Computed values

Task: estimate the r²SCAN result for Nb9Ni4Si (space group No. 140).
Answer: R(450 nm) 61 %, R(550 nm) 62 %, R(633 nm) 64 % and R(650 nm) 64 %

Task: estimate the r²SCAN result for BrF6GeTl (space group No. 1).
Answer: electron effective mass along a direction 2° from [100] 0.29 m_e, electron mass parallel to the c-axis 0.67 m_e and conduction-band effective mass along the ac-plane normal 1.1 m_e

Q: What does HSE give for Ag3CoF6 (space group No. 14)?
A: The maximum magnitude of the atomic-sphere moment μ(Co) is 3.17 μ_B and the maximum magnitude of the atomic-sphere moment μ(F) is 0.13 μ_B.

Q: What does r²SCAN give for PdPt4Sc5 (space group No. 123)?
A: The N(EF) including spin-orbit coupling is 0.54 per eV per atom.

Q: What does r²SCAN give for Ba3Sr8Ca (space group P-31m)?
A: The rigidity modulus is 6.2 GPa, the elastic modulus is 15.7 GPa, the Poisson's ratio is 0.26, the volumetric mass density is 2.75 g/cm^3, the K is 11.1 GPa and the universal anisotropy factor AU is 0.75.

Task: estimate the r²SCAN+rVV10 result for C17H14O (space group No. 2).
Answer: electron effective mass for density of states calculations 9.5 m_e, effective DOS Nc (T = 300 K) 7.4e+20 per cm³, E_CB2 − E_CB1 0.05 eV, hole eff. mass 21 m_e, mh* (DOS) 11 m_e and effective density of states in the valence band at room temperature 9.1e+20 per cm³

Task: estimate the r²SCAN+rVV10 result for C2H4Cl2Pt (space group No. 2).
Answer: average Pt Bader charge 0.64 e, average C Bader charge -0.09 e, average H Bader charge 0.10 e and average Cl Bader charge -0.42 e

Q: What does r²SCAN give for YPtAgAu (space group F-43m)?
A: The average Bader volume of Y is 13.7 Å³, the average Bader volume of Pt is 23.8 Å³, the average Bader volume of Ag is 17.6 Å³ and the average Bader volume of Au is 22.7 Å³.

Q: What does r²SCAN give for B4BaO12Sb2 (space group No. 15)?
A: The rigidity modulus is 48.7 GPa, the elastic modulus is 123 GPa, the Poisson's ratio is 0.26, the volumetric mass density is 4.56 g/cm^3, the K is 79.3 GPa and the universal anisotropy factor AU is 2.2.

Task: estimate the r²SCAN+rVV10 result for C17H12N2O3 (space group Cc).
Answer: energy above the convex hull 187 meV per atom, cohesive energy Ec 5.40 eV atom⁻¹ and volumetric mass density 1.54 g/cm^3

Task: estimate the r²SCAN+rVV10 result for IrTe6Cl3 (space group R-3c).
Answer: average Ir Bader charge -0.32 e, average Te Bader charge 0.35 e and average Cl Bader charge -0.59 e

Task: estimate the r²SCAN result for Ta2Ru3Rh3 (space group Pmmm).
Answer: C11 409 GPa, C12 226 GPa, C13 239 GPa, C22 427 GPa, C23 228 GPa and C33 406 GPa